First-principles data

## F-43m InAs with [B_In] = 1.1×10²¹ cm⁻³ (6.25% of In sites), periodic array of neutral dopants, at the undoped r2SCAN+rVV10 lattice, no spin-orbit coupling
r2SCAN results
remark: not checked against measurements
computed intrinsic band gap of the host material: 0.128 eV

## β-Ga2O3 (C2/m) with Cl on 1.67% of the O sites (9.5×10²⁰ cm⁻³), periodic array of neutral dopants, site beside 3 Ga (1 of them tetrahedral), at the undoped r2SCAN lattice, no spin-orbit coupling
r2SCAN results
remark: not checked against measurements
computed intrinsic band gap of the host material: 2.964 eV

## GaAs (F-43m) with C on 3.7% of the Ga sites (8.1×10²⁰ cm⁻³), periodic array of neutral dopants, at the undoped r2SCAN lattice, no spin-orbit coupling
r2SCAN results
remark: not checked against measurements
computed intrinsic band gap of the host material: 0.926 eV

## SnO2 (P42/mnm) doped on the O site at an atomic ratio Br/(Br+O) of 3.12% (1.7×10²¹ cm⁻³), periodic array of neutral dopants, at the undoped r2SCAN lattice, site symmetry m, no spin-orbit coupling
LAK on r²SCAN geometries results
remark: not checked against measurements
computed intrinsic band gap of the host material: 2.191 eV